{"compound": "α-quartz silica", "space_group": "P3221, #154", "system": "nearest-neighbor Mg_Si–P_Si pair, charge 0, spin 1/2, about C1 symmetry, nucleus: O with 1 Si at 1.65 Å and 1 Mg at 1.99 Å, with the most spin", "method": "HSE06 hybrid DFT", "remark": "HSE06, which gave the structure, may spread the hole too far", "smallest-magnitude principal value of the ¹⁷O hyperfine tensor [MHz]": 73.4, "¹⁷O HFC principal value A_ii (second largest in magnitude) [MHz]": 74.5, "¹⁷O principal hyperfine coupling constant (largest in magnitude) [MHz]": -273, "core spin-polarisation contribution to A_iso(¹⁷O) [MHz]": 96.4}
{"compound": "monoclinic hafnia", "space_group": "P21/c, #14", "system": "V_O defect, charge -2, spin 1, on the O site with 4 Hf at a mean 2.20 Å, about C1 symmetry, nucleus: O with 4 Hf at 2.11 to 2.25 Å, 4.53 Å from the atom with the most spin", "method": "HSE06 hybrid DFT", "remark": "the ground state is unsure", "smallest-magnitude principal value of the ¹⁷O hyperfine tensor [MHz]": -0.22, "¹⁷O HFC principal value A_ii (second largest in magnitude) [MHz]": -0.68, "¹⁷O principal hyperfine coupling constant (largest in magnitude) [MHz]": -5.45, "core spin-polarisation contribution to A_iso(¹⁷O) [MHz]": 0.70}